Computed values

MeOH adsorbed on chlorinated α-Al2O3(0001), with 5.1 terminal Cl and 5.1 bridging OH per nm², coverage 0.73 per nm², intact
functional: ωB97M-V//r2SCAN+rVV10
remark: not checked against measurements
adsorption energy (negative if bound): -1.00 eV

amorphous Ga-Zn oxide (Ga:Zn = 1:2), O atom (bonded to 2 Ga and 1 Zn at 1.83 to 1.93 Å) (the higher in coupling of 2 such), defect-free, quenched sample 3
functional: r2SCAN with semicore states
remark: such values missed their lab check; a learned potential made the glass
quadrupole coupling C_Q of ¹⁷O: 5.57 MHz

SiC (space group P6_3mc), V on Si's site at the Si core of the Frank partial of vacancy type, 4H polytype, Burgers vector 1/4[0001], line along ⟨11-20⟩, fault plane (0001), lowest core structure found, one defect per 12.3 Å of line
functional: r2SCAN meta-GGA
distance from V to its nearest atom (at the core, charge 0): 1.91 Å
Löwdin charge of V (at the core, charge 0): 1.02 e
Hirshfeld moment of V (at the core, charge 0): 1.01 μB
distance of its best site from the core's centre (charge 0): 1.6 Å
excess Voronoi volume of its best site in the clean core (charge 0): 11.2 %

clean (10-10) facet of GaN, ordered monolayer of the thiol C7H8S (R-SH → RS* + H*, R = benzyl, H* on a surface anion)
functional: rev-vdW-DF2
remark: not checked against measurements; a small difference, which magnifies errors
reaction energy per added molecule (on going from 2.43 to 3.04 per nm², negative if favourable): -2.6 eV
reaction energy per added molecule (on going from 3.04 to 4.06 per nm², negative if favourable): -3.1 eV

interstitial Ca in amorphous Zn2SiO4, charge +2, Fermi level at mid-gap, mean over cells' lowest sites
functional: PBEsol on r2SCAN geometries
remark: not checked against measurements; a learned potential made the glass
solution energy (against bulk Ca): -5.42 eV
solution energy (against a free Ca atom): -7.53 eV

fluorinated monoclinic HfO2(001), with 7.6 bridging F per nm², F atom (bonded to 2 Hf of the surface) of reacted NF3 (split into NO (with O from the slab, with no bond to the surface) and 3 × F (on Hf)), coverage 0.95 per nm²
functional: HSE06 ΔSCF on r2SCAN+rVV10 geometries
remark: not checked against measurements; one of several forms of this termination; the surface is metastable, as it has a lower form; other products may be lower
core-level F 1s binding-energy shift (relative to F bonded to N in gaseous NF3): -2.83 eV

InP (space group F-43m) doped with Hg to 1.2×10²¹ cm⁻³ (6.25% substitution of In), periodic array of neutral dopants, at the undoped r2SCAN+rVV10 lattice
functional: r2SCAN meta-GGA
remark: not checked against measurements
change from spin-orbit coupling in the Fermi level's depth in the band (undoped host with as many holes in rigid bands): 0.029 eV

gas-phase dissociative electron attachment e⁻ + CrO2H(NMe2) → CrO2(NMe2)⁻ + H
functional: r2SCAN-D4//ωB97X-D3(BJ)
remark: not checked against measurements; the double hybrid and the other functionals disagree
thermochemical threshold energy at 0 K: 0.89 eV

alpha-cristobalite SiO2 (101) surface carrying 4.9 × 10¹⁴ single silanols/cm², band of the bend of OH bonded to Si (mixed with the Si-O stretch of OH bonded to Si; 3 modes per cell) at the reacting site after the step O-H* + MoCl5 → O-MoCl4* + HCl, 1.6 nm² cell
functional: rev-vdW-DF2
remark: not checked against measurements; the product may have lower forms
infrared intensity (per cell, field normal to the surface): 67 km/mol

Ir (space group Fm-3m), cleavage through a sheet of Pt on Ir sites in the (111) plane, 3.91 Pt per nm² or 1 per 4 primitive cells of the plane, neutral cell, cut between atomic planes 2.22 Å apart, with Pt in the crystal before cleaving
functional: r2SCAN meta-GGA
Bader charge of Pt: -0.15 e
shortest Pt-Ir distance: 2.718 Å
expansion normal to the sheet: 0.05 Å

breaking of the Ge-Si bond in a cluster model of SiGe, GeH2F-SiH3, on reaction with OH⁻ in the aqueous phase, 3 further explicit waters, etchant at 1 mol/L, associative path
functional: PBE0-D3(BJ)/SMD//B3LYP-D4
remark: this method missed its lab check; no saddle was found, so a constrained structure stands in for it
Gibbs energy of the second transition state relative to the separated reactants (Ge-Si breaks, 25 °C): 86.5 kJ/mol
Gibbs energy of the third transition state relative to the separated reactants (Ge-O forms, 25 °C): 81.7 kJ/mol

AlH(CH3)2 on the Al/Ir-terminated (110) surface of IrAl at an initial CH3 coverage of 7.8 nm⁻², 1.02 nm² cell
functional: optB88-vdW//rev-vdW-DF2
remark: the same calculation in rev-vdW-DF2 missed its lab check on clean surfaces; an adsorbed state may be short-lived; a bond is so stretched that an adsorbate may be little more than its pieces; it may split as it lands; it binds differently on the clean surface
change in adsorption energy from the clean surface (positive if weaker): 2.18 eV

Ni2Al3 intermetallic (space group P-3m1), free-standing 0.8 nm thick (11-20) film, 4 atomic layers, 300 K, current along [0001], by projection on atomic spheres
functional: r2SCAN meta-GGA
share of the ballistic conductance (layer 1 from the top, Al/Ni): 27.6 %
share of the ballistic conductance (layer 2 from the top, Al/Ni): 22.4 %

layered perovskite Sr5Ti4O13 (Ruddlesden-Popper type) with Pb occupying 1 of the Sr sites in every 2 formula units, stress-free, space group P1, the ideal Ruddlesden-Popper cell's axes a ≤ b, single domain at 0 K and fixed strain
functional: GGA-PBEsol
remark: the same calculation in r2SCAN+rVV10 missed its lab check; a very soft mode makes the permittivity uncertain along one axis; functionals disagree over twofold along one direction; the cell is polar, so this may be a frozen ferroelectric's response
mean static permittivity: 447
static permittivity along a: 980
static permittivity along b: 280
static permittivity along c: 77.5

amorphous oxide with a metal composition of In:Ga:Zn = 1:2:1, In atom (bonded to 6 O; to 5 O without the defect; 3.57 Å from the defect) at an O vacancy (charge 0; the missing O was bonded to 1 In and 2 Ga; nearest metals Ga at 1.6 Å, In at 1.9 Å, Ga at 2.4 Å, Zn at 2.8 Å and In at 3.6 Å)
functional: r2SCAN meta-GGA
remark: not checked against measurements; a learned potential made the glass; with the core hole its sign may differ
initial-state In 1s binding-energy shift (relative to its element's mean in the defect-free film): -0.10 eV
initial-state In 1s binding-energy shift (relative to the same atom without the defect): 0.16 eV

a single Fe adatom at an A step (with a square microfacet) of Au(111)
functional: GGA-PBEsol
remark: the adatom is metastable, as it's lower once it enters or rearranges the surface
energy at the step's foot relative to the terrace: -0.958 eV

hydroxylated hexagonal La2O3(0001), with 10.0 OH per nm², surface O atom (bonded to O and 3 La; 2.7 Å below the adsorbate-free surface's top heavy atom) beside reacted F2 (split into 2 × F (on La)), coverage 0.83 per nm²
functional: r2SCAN on r2SCAN+rVV10 geometries
remark: one of several forms of this termination; the surface is metastable, as it has a lower form; other products may be lower; a little less sure, as it converged slowly
Bader charge of O (with the core hole, counting its charge): -0.43 e

titanium nitride Ti2N (space group P4_2/mnm), S trapped at a vacancy of Ti, S next to 5 Ti and 4 N, including the vacancy's formation, S taken from S2 gas, removed Ti referred to the pure element
functional: r2SCAN meta-GGA
remark: not checked against measurements
solution energy (without zero-point energy): 1.70 eV
solution energy (with zero-point energy): 1.74 eV

HfZrO4 (space group Pc), W on Hf's site next to Y on Hf's site, polar orthorhombic phase, Hf and Zr in alternate (001) planes, charge -1, spin 1, about C1 symmetry, nucleus: Zr with 7 O at 2.05 to 2.24 Å, 3.43 Å from the atom with the most spin
functional: HSE06 hybrid DFT
remark: hardly checked against measurements for such a metal; the isotropic part is numerically unsure by about 3 MHz; the isotropic part lacks core polarization
principal ⁹¹Zr hyperfine value (smallest in size): -7.24 MHz
principal ⁹¹Zr hyperfine value (middle in size): -7.90 MHz
principal ⁹¹Zr hyperfine value (largest in size): -8.80 MHz

a regular Si-O bond near the interface of Al2O3 on Si(001), 0.0 Å into the Si from interface 1, the upper (001) face of Si against Al2O3, total charge 0, reaction: Si-O + HF → Si-F + H-O
functional: r2SCAN + harmonic transition-state theory
remark: one path at one site in one model; only H's modes are counted, with one too many at the saddle; no tunnelling; not checked against measurements
kinetic isotope effect on the forward rate, hydrogen over deuterium (at 125 °C): 1.4
kinetic isotope effect on the forward rate, hydrogen over deuterium (at 400 °C): 1.2
kinetic isotope effect on the reverse rate, hydrogen over deuterium (at 125 °C): 2.0
kinetic isotope effect on the reverse rate, hydrogen over deuterium (at 400 °C): 1.5

Ge(100)-(2×1), with one H on each dimer atom, etch step (*Ge)2GeI2 + I(g) → (*Ge)GeI3 + *Ge• (I• breaking the Ge-Ge back bond; once the site has reacted with 1 HI), 1.28 nm² cell
functional: HSE06-D3(BJ)//r2SCAN+rVV10
remark: this method missed its lab check on barriers; a structure isn't fully relaxed; its electronic state is in doubt; semilocal DFT tends to lower or remove radicals' barriers; the saddle may be that of another motion; without the halogen atom's spin-orbit coupling
transition-state energy (relative to the separated reactants): -0.61 eV

gas-phase oxygen transfer Rh(acac)(cod) + N2O → RhO(acac)(cod) + N2, acac: acetylacetonate, cod: 1,5-cyclooctadiene
functional: ωB97M-V//ωB97X-D3(BJ)
Eckart tunneling factor at the highest transition state (100 °C, triplet path): 1.2
Eckart tunneling factor at the highest transition state (200 °C, triplet path): 1.1
Eckart tunneling factor at the highest transition state (300 °C, triplet path): 1.1
Eckart tunneling factor at the highest transition state (400 °C, triplet path): 1.1

Si(001)–SiO2 interface, Si atom (bonded to 4 Si at 2.34 to 2.36 Å; 3.0 Å from the defect's centre; 6.5 Å into the Si from the interface) at interstitial H (charge +1; 7.0 Å into the Si from the interface) in a stack
functional: HSE06 ΔSCF
remark: atoms' shifts narrowly missed their lab check; one small model of the interface; the frozen core made Si's shifts 12% too large in test molecules
core-level Si 2p binding-energy shift (relative to the mean line inside the Si without the defect): 0.44 eV

CH4(a) → CH3(a) + H(a) on RuAl(110)-Al/Ru
functional: harmonic transition-state theory on RPBE//rev-vdW-DF2
remark: the reactant is unbound in this method, so this means little
log10 of the forward rate constant in s⁻¹ (200 °C): 4.9
log10 of the forward rate constant in s⁻¹ (300 °C): 6.1
log10 of the forward rate constant in s⁻¹ (400 °C): 7.0